Simulation summary

At the TASK level, an O vacancy with added F near the interface of Al2O3 on cation-terminated In0.5Ga0.5As(001) (0.1 Å into the In0.5Ga0.5As from interface 1, the upper cation-terminated (001) face of In0.5Ga0.5As against Al2O3) (remark: one site in one model; one charge is only metastable; includes a wider rearrangement of the stack; the same calculation in HSE06 missed its lab check) shows a thermodynamic charge-state transition energy (+1/0) from the valence band top of In0.5Ga0.5As of 1.25 eV and a thermodynamic charge-state transition energy (+1/-1) from the valence band top of In0.5Ga0.5As of 0.93 eV.
At the DFT-HSE06 level, a Si–Cl defect pair (SiAl–ClO) in alpha-Al2O3 [R-3c] (ground-state configuration in each charge state) (remark: the supercell may bias an open shell's anisotropy; not checked against measurements) shows a lowest principal value of the defect elastic dipole, q = -1, Fermi energy at the valence-band maximum (expansion positive) of 22.4 eV, an intermediate principal value of the force dipole tensor (elastic dipole, positive for dilation of the crystal) in the -1 charge state, EF at the valence band top of 37.9 eV and a largest eigenvalue of the defect force-dipole tensor at charge -1, with the Fermi level at the valence band edge (positive when the defect expands the lattice) of 49.6 eV.
According to DD-r2SCAN, Ag on Zn's site next to In on Zn's site in wurtzite ZnO [P63mc] (in its lowest form at each charge) (remark: not checked against measurements) has a minimum principal component of the elastic dipole tensor for q = 0 (positive = expansive) of 13.0 eV, an intermediate eigenvalue of the elastic dipole tensor in charge state 0 (positive for lattice expansion) of 14.9 eV and a largest principal value of the elastic dipole tensor in charge state 0 (positive for lattice expansion) of 15.0 eV.
At the r2SCAN-D4/SMD//B3LYP-D4 level, the aqueous oxidation of the Ge-Si bond of GeH(OH)2-SiH3 (a cluster model of SiGe) by H2O2 with NH3 (3 further explicit waters, etchant at 1 mol/L, its parts already together, multistep oxidation) (remark: this method missed its lab check; ωB97M-V's barriers for Ge and SiGe are far above those from measured etch rates) shows a Gibbs energy of activation at 25 °C taken as the largest increase from the reactants or any preceding minimum of 39.0 kJ mol⁻¹ and a log10 of the Eyring rate constant per bond (s⁻¹) at 25 °C and 1 M preassociated etchant of 6.0.
At the r2SCAN+rVV10 level, the band of the rock of CH3 bonded to C (mixed with the symmetric N-C stretch of CH bonded to two C and N; the 4th highest in wavenumber of 5 such; one mode per cell) at the reacting site after the step SiH3(NiPr2) → SiH3* + NiPr2* on pristine Ru(0001) (1.0 nm² surface cell) (remark: such values missed their lab check in r2SCAN+rVV10; the product may have lower forms) shows a vibrational frequency in the harmonic approximation of 663 cm-1 and an ω_harm (D in place of H) of 551 cm-1.
At the r2SCAN+rVV10 level, a c-ZrO2 (111) slab in vacuum (Fm-3m, 5 cation layers) (2 H2O adsorbed on each surface per 45 Å² cell) (remark: not checked against measurements; the film left that phase as it relaxed, and what it became depends on the search) shows an out-of-plane distance between metal-ion layers 1 and 2, numbered from each free surface and averaged over the two of 3.116 Å and an out-of-plane distance between metal-ion layers 2 and 3, numbered from each free surface and averaged over the two of 3.048 Å.
According to PBEsol on HSE06 geometries, a Si vacancy (charge -1; spin moment 1 μB; 0.9 Å into the Si from the interface; nearest its centre are Si at 1.3 Å, Si at 1.9 Å and O at 1.9 Å) in a stack of SiO2 on Si(111) (remark: atoms' shifts narrowly missed their lab check; one small model of the interface; the carrier is trapped on other atoms nearby) has a Si 2p ΔBE due to the defect (initial state, single atom, r = 3.3 Å from the defect centre) of -0.32 eV, a Si 2p ΔBE due to the defect (initial state, single atom, r = 3.5 Å from the defect centre) of -0.30 eV, an O 1s ΔBE due to the defect (initial state, single atom, r = 3.6 Å from the defect centre) of -0.41 eV, a Si 2p ΔBE due to the defect (initial state, single atom, r = 3.7 Å from the defect centre) of -0.26 eV, a defect-induced Si 2p core-level binding energy shift (initial-state approximation, single atom at 3.8 Å from the defect centre, lower-valued of 2 groups there) of -0.41 eV and a defect-induced Si 2p XPS binding energy shift in the initial-state approximation, averaged over the 2 atoms forming the higher-valued of 2 sets located 3.8 Å from the center of the defect of -0.23 eV.
According to collision-limit rate theory on ωB97M-V//ωB97X-D3(BJ), the reaction of Sc(CH3O)Br2 with CH3OH to form Sc(CH3O)2Br and HBr in the gas phase (remark: this method missed its lab check on rates; no saddle was found, and the real rate may be far lower; the pair may be trapped as a complex) has a log10 P_rxn per collision (upper limit, 100 °C, high-P limit) of -4.6, a log10 P_rxn per collision (upper limit, 200 °C, high-P limit) of -3.8, a log10 P_rxn per collision (upper limit, 300 °C, high-P limit) of -3.3 and a log10 P_rxn per collision (upper limit, 400 °C, high-P limit) of -2.9.
According to r2SCAN on a learned potential's geometries, an added chlorine atom in amorphous Ti35Al15N50 (mean value for the set of cells) (remark: a learned potential made the glass; too high, as those sites weren't relaxed in DFT) has a median energy of its other sites above the most stable of 3.71 eV.
At the DFT-r2SCAN level, an O atom (bonded to 2 In and 1 Zn; 2.93 Å from the defect) at an O vacancy holding one H (charge -1; as H on metal; the missing O was bonded to 3 In and 1 Zn; nearest metals In at 1.7 Å, Zn at 1.7 Å, In at 2.1 Å, In at 2.5 Å and Ga at 3.6 Å) in InGaZnO4 in the amorphous state (remark: not checked against measurements; a learned potential made the glass; it may ionize in a larger cell; metals trap two of the electrons, and in HSE06 such forms are almost never as stable as charge +1; without the cell's charged background, about 0.2 eV higher per unit of positive charge; with the core hole its sign may differ) shows an initial-state O 1s core-level binding energy shift relative to the O average in the defect-free film of -0.35 eV and a ΔEB(O 1s, initial state) with respect to the same site in the defect-free cell of -0.03 eV.
At the DFT-r2SCAN level, the F-43m ZnTe host with bromine incorporated at 1.56% of the tellurium lattice positions (2.8×10²⁰ cm⁻³) (regular array of uncharged dopant atoms, r2SCAN+rVV10-optimized cell of the undoped host, spin-orbit effects omitted) (remark: not checked against measurements) shows a penetration of the Fermi level into the rigid conduction band of the undoped host filled with as many electrons of 0.485 eV and a density of states at the Fermi energy for a rigid-band model of the pristine host with equal electron density of 2.6e+21 per eV per cm³.
At the rev-vdW-DF2 level, subsurface interstitial H in the ferromagnetic Ni(100) slab (1.8 H nm⁻², minimum-energy subsurface site no deeper than 2.15 Å) shows a vertical position of H above the clean surface's outermost atoms of -1.71 Å, a minimum H–Ni interatomic distance of 1.77 Å, a partial charge on H from Bader analysis of -0.15 e and a ΔM_slab of -0.7 Bohr magnetons.
At the DFT-r2SCAN level, interstitial I diffusion in TaC [Fm-3m] (host C pushed off its site and replaced by I in the relaxed initial state) (remark: not checked against measurements; the small cell strains the interstitial, raising its energy; the small cell strains the saddle, raising its energy; a lower path may have been missed) shows a migration energy for three-dimensional diffusion excluding zero-point energy of 5.31 eV and a ZPE-corrected migration barrier for 3D diffusion of 5.30 eV.
At the PBEsol on rescaled r2SCAN geometries level, I in an interstitial position (I(i)) in W [Pm-3n] (ground-state site, I neighbors: 9 W, host W off-lattice, I source: HI, by-product: H2) (remark: not checked against measurements; the small cell strains the interstitial, raising its energy) shows a solution energy without ZPE correction of 11.21 eV and a ZPE-corrected solution energy (ZPE from r2SCAN) of 11.24 eV.
At the ωB97M-V/C-PCM//B3LYP-D4 level, Ge–Ge bond cleavage in Ge(OH)3-GeH3 (Ge cluster model) by H2O, assisted by H3PO4, in aqueous solution (1 M etchant, 3 more waters treated explicitly, associative channel) (remark: this method missed its lab check) shows a G_rel of the reactant complex (RC) at 25 °C, with the infinitely separated reactants set to zero of 20.9 kJ mol⁻¹, a Gibbs energy change from the separated reactants to the first intermediate (adduct) at 25 °C of 53.7 kJ mol⁻¹, a ΔG‡ of TS2 (Ge–O bond making with H transfer, 25 °C) measured from the separated reactants of 106.4 kJ mol⁻¹, a Gibbs energy ΔG of the 2nd intermediate (addition complex) relative to the infinitely separated reactants at 25 °C of 97.7 kJ mol⁻¹, a ΔG‡ for Ge-O bond cleavage via TS3 measured from the separated reactants at 25 °C of 125.7 kJ mol⁻¹ and a ΔG(separated reactants → adduct IM3) at 25 °C of 54.1 kJ mol⁻¹.
At the r2SCAN+rVV10 level, adsorbed GeH4 on a bare β-Si3N4 (0001) surface (coverage 0.67 per nm², reacted: split into GeH3 (on N and Si) and H (on Si), 1 Ge-H bond opened) (remark: not checked against measurements; the surface is metastable, as it has a lower form; other products may be lower) shows a reactive adsorption energy from the gas (negative if exothermic) of -3.44 eV.